First-principles data

MS1 run on Cd2GeSe4 (I-42m) finished: electron effective mass = 0.19 m0
HSE06 run on TiV4W (F-43m) finished: volume = 14 A^3/atom
r²SCAN run on FeMnO3 (P21/m), at p = 12 GPa finished: a = 5.159 Å, b-axis length = 2.848 Å, cell length c = 6.551 Å, mass density = 5.554 g/cm³, average nearest-neighbor distance ⟨d_NN⟩ = 1.894 Å, minimum distance from O to its nearest neighbors = 1.853 Å; vs measured: FeMnO3 (bixbyite, Ia-3) at ambient pressure: density = 5.032 g/cm³ (X-ray)
HSE06 run on Y3Cu4Al2 (C2/m) finished: theoretical VBM–CBM gap = 0.0 eV